Within DFT-r2SCAN, Au$_{2}$Cu$_{3}$InSn$_{6}$ [P-3m1, No. 164] is found to have an atomic volume of 21.6 A^3/atom.